DFT results

zincblende AlN, uniaxial strain ∥ [111]: -1% by r²SCAN → energy relative to the unstrained structure 1.576 meV per atom, tension-positive uniaxial stress -4.574 GPa
ordered Sc₀.₇₅Ga₀.₂₅N in No. 47, +2.4% biaxial (010) strain at constant perpendicular cell length by PET-OMat-S (machine-learned potential) → energy relative to the unstrained structure 17.41 meV per atom, average in-plane stress (tensile positive) 9.766 GPa
zinc-blende MgSe in F-43m, -1.5% biaxial strain in the (110) plane by PET-MAD-S 1.6 (machine-learned potential) → energy relative to the unstrained structure 3.174 meV per atom, average in-plane stress (tensile positive) -1.227 GPa
Ta₈Al in No. 139, biaxial ε_∥ = -0.5%, (001) plane by EAM (force field) → energy relative to the unstrained structure 0.560 meV per atom, average in-plane stress (tensile positive) -0.987 GPa
Ba₂ZrPbO₆ in No. 225, under uniaxial strain of +1% in the [111] direction, other dimensions fixed by MS0 → energy relative to the unstrained structure 0.863 meV per atom, tension-positive uniaxial stress 2.312 GPa
Li₂TaNbO₆ in No. 38, biaxial ε_∥ = +0.5%, (001) plane by revTPSS → energy relative to the unstrained structure 0.250 meV per atom, average in-plane stress (tensile positive) 0.680 GPa
Mg4CdZnO6 in P-3m1, -2.4% uniaxial strain along [0001], other dimensions held by r²SCAN → energy relative to the unstrained structure 6.458 meV per atom, tension-positive uniaxial stress -8.376 GPa
ordered Mg₀.₂₅Cd₀.₇₅Te in No. 156, uniaxial strain ∥ [11̄00]: -1% by PBEsol → energy relative to the unstrained structure 0.390 meV per atom, tension-positive uniaxial stress -0.365 GPa